Computed values

| Compound | System | Theory | Remark | Result |
|---|---|---|---|---|
| ZrCp(NMe2)3 adsorbed on bare α-quartz SiO2(0001), closed by siloxane bridges | coverage 0.70 per nm², intact | HSE06-D3//r2SCAN+rVV10 | not checked against measurements | adsorption energy (negative if bound) -0.82 eV |
| SiH3(NiPr2) at the mono-H-terminated Si(111) surface, one H per topmost Si | adsorbed without dissociation, 0.87/nm² | r2SCAN+rVV10 | not checked against measurements | adsorption energy (negative if bound) -0.40 eV |
| SiMe2(NMe2)2 adsorbed on bare α-Al2O3(0001) | adsorbed without dissociation, 0.73/nm² | ωB97M-V//r2SCAN+rVV10 | not checked against measurements; at best metastable, as a reacted form is lower in r2SCAN+rVV10 | adsorption energy (negative if bound) -2.61 eV |
| acetylacetone (enol) adsorbed on chlorinated monoclinic HfO2(-111), with 2.3 terminal Cl and 6.9 bridging Cl per nm² | adsorbed without dissociation, 0.76/nm² | HSE06-D3//r2SCAN+rVV10 | not checked against measurements | adsorption energy (negative if bound) -0.62 eV |
| BH2OC(CH3)(CHC(CH3)(O)) on Ru(0001) | - | RPBE//rev-vdW-DF2 | the same calculation in rev-vdW-DF2 missed its lab check | adsorption energy (negative if bound) -0.55 eV; formation energy (against BH3(g), H2O(g), CH4(g) and H2(g)) 4.10 eV |
| EtNH2 adsorbed on β-Si3N4(0001) with 6.0 NH2 and 6.0 NH per nm² | adsorbed without dissociation, 0.67/nm² | RPBE-D3//r2SCAN+rVV10 | not checked against measurements | adsorption energy (negative if bound) -0.41 eV |
| HCl over Mo(110) half covered by a (2×1) O adlayer in threefold hollows | adsorbed without dissociation, 0.89/nm² | vdW-DF2 | not checked against measurements; at best metastable, as a reacted form is lower in r2SCAN+rVV10 | adsorption energy (negative if bound) -0.28 eV |